phonons at Γ and the response to a field (r2SCAN+rVV10) gives KNaAl2Sb8 in Pmn21 (temperature: 600, carriers: electrons, doping: 19) a zero-frequency dielectric constant ε(0) given to AMSET of 15.7 and an effective energy of the polar optical phonons of 13 meV.
phonons at Γ and the response to a field (r2SCAN+rVV10) gives Pb2SeS in R-3m (temperature: 600, bands: hse06, carriers: holes, doping: 19) a zero-frequency dielectric constant ε(0) given to AMSET of 206.3 and an effective energy of the polar optical phonons of 23 meV.
phonons at Γ and the response to a field (r2SCAN) predicts that CdSbP in P41212, #92 (temperature: 600, bands: hse06, carriers: electrons, doping: 19) has a zero-frequency dielectric constant ε(0) given to AMSET of 13.3 and an effective energy of the polar optical phonons of 17 meV.
phonons at Γ and the response to a field (r2SCAN+rVV10) predicts that thallium bismuth ditelluride (TlBiTe2) in R3m, #160 (temperature: 300, bands: hse06, carriers: electrons, doping: 19) has a zero-frequency dielectric constant ε(0) given to AMSET of 62.8 and an effective energy of the polar optical phonons of 14 meV.
phonons at Γ and the response to a field (r2SCAN+rVV10) predicts that AgZn2AlTe4 in I-42m, #121 has a zero-frequency dielectric constant ε(0) given to AMSET of 10.1 and an effective energy of the polar optical phonons of 26 meV.
phonons at Γ and the response to a field (r2SCAN+rVV10) gives Se2S in P2/c, #13 (temperature: 600, bands: hse06, carriers: holes, doping: 19) a zero-frequency dielectric constant ε(0) given to AMSET of 7.9 and an effective energy of the polar optical phonons of 17 meV.
phonons at Γ and the response to a field (r2SCAN) predicts that B3 aluminium antimonide (temperature: 600, bands: hse06, carriers: electrons, doping: 19) has a zero-frequency dielectric constant ε(0) given to AMSET of 11.5 and an effective energy of the polar optical phonons of 41 meV.
phonons at Γ and the response to a field (r2SCAN+rVV10) gives ordered In0.25Al0.75Sb in P-43m, #215 a zero-frequency dielectric constant ε(0) given to AMSET of 12.5 and an effective energy of the polar optical phonons of 31 meV.
phonons at Γ and the response to a field (r2SCAN+rVV10) predicts that Cu2TiSe3 in Pmmn, #59 (temperature: 600, bands: hse06, carriers: holes, doping: 19) has a zero-frequency dielectric constant ε(0) given to AMSET of 10.1 and an effective energy of the polar optical phonons of 32 meV.
phonons at Γ and the response to a field (r2SCAN) gives Sn3As4 in P-43m, #215 (temperature: 900, bands: hse06, carriers: holes, doping: 19) a zero-frequency dielectric constant ε(0) given to AMSET of 17.0 and an effective energy of the polar optical phonons of 24 meV.
phonons at Γ and the response to a field (r2SCAN+rVV10) predicts that strontium polonide (SrPo) in Fm-3m, #225 (temperature: 300, bands: hse06, carriers: electrons, doping: 19) has a zero-frequency dielectric constant ε(0) given to AMSET of 11.0 and an effective energy of the polar optical phonons of 18 meV.
phonons at Γ and the response to a field (r2SCAN) gives Th2Ni2InBi in I-42d, #122 (temperature: 900, bands: hse06, carriers: electrons, doping: 19) a zero-frequency dielectric constant ε(0) given to AMSET of 33.9 and an effective energy of the polar optical phonons of 19 meV.
phonons at Γ and the response to a field (r2SCAN) predicts that half-Heusler YNiBi (temperature: 300, bands: hse06, carriers: holes, doping: 19) has a zero-frequency dielectric constant ε(0) given to AMSET of 22.5 and an effective energy of the polar optical phonons of 23 meV.
phonons at Γ and the response to a field (r2SCAN) predicts that stishovite (SiO2) in P42/mnm (temperature: 300, bands: hse06, carriers: electrons, doping: 19) has a zero-frequency dielectric constant ε(0) given to AMSET of 10.6 and an effective energy of the polar optical phonons of 116 meV.
phonons at Γ and the response to a field (r2SCAN) gives ordered Ga0.25Al0.75As in P-43m, #215 a zero-frequency dielectric constant ε(0) given to AMSET of 11.0 and an effective energy of the polar optical phonons of 44 meV.
phonons at Γ and the response to a field (r2SCAN+rVV10) predicts that Sr2GeI2 in P21/m, #11 (temperature: 600, bands: hse06, carriers: holes, doping: 19) has a zero-frequency dielectric constant ε(0) given to AMSET of 10.3 and an effective energy of the polar optical phonons of 17 meV.
phonons at Γ and the response to a field (r2SCAN) gives Se8S in P1, #1 (temperature: 600, bands: hse06, carriers: holes, doping: 19) a zero-frequency dielectric constant ε(0) given to AMSET of 8.0 and an effective energy of the polar optical phonons of 14 meV.
phonons at Γ and the response to a field (r2SCAN+rVV10) gives MgCd2Sb6 in I4122, #98 (temperature: 600, bands: hse06, carriers: holes, doping: 19) a zero-frequency dielectric constant ε(0) given to AMSET of 23.5 and an effective energy of the polar optical phonons of 10 meV.
phonons at Γ and the response to a field (r2SCAN+rVV10) gives Pb4AsP3 in R-3 a zero-frequency dielectric constant ε(0) given to AMSET of 12.1 and an effective energy of the polar optical phonons of 25 meV.
phonons at Γ and the response to a field (r2SCAN+rVV10) predicts that HgInAlSe4 in I-4, #82 has a zero-frequency dielectric constant ε(0) given to AMSET of 12.0 and an effective energy of the polar optical phonons of 17 meV.
phonons at Γ and the response to a field (r2SCAN) gives Ag3Sn4SiP6 in I-42m, #121 (temperature: 900, bands: hse06, carriers: electrons, doping: 19) a zero-frequency dielectric constant ε(0) given to AMSET of 20.5 and an effective energy of the polar optical phonons of 16 meV.
phonons at Γ and the response to a field (r2SCAN+rVV10) gives In4Se5 in C2 (temperature: 600, carriers: electrons, doping: 19) a zero-frequency dielectric constant ε(0) given to AMSET of 20.4 and an effective energy of the polar optical phonons of 14 meV.
phonons at Γ and the response to a field (r2SCAN+rVV10) predicts that AgAuInAlTe4 in I-4, #82 (temperature: 300, bands: hse06, carriers: electrons, doping: 19) has a zero-frequency dielectric constant ε(0) given to AMSET of 13.6 and an effective energy of the polar optical phonons of 12 meV.
phonons at Γ and the response to a field (r2SCAN) predicts that ordered ZnSn0.5Si0.5As2 in I-4, #82 has a zero-frequency dielectric constant ε(0) given to AMSET of 14.1 and an effective energy of the polar optical phonons of 30 meV.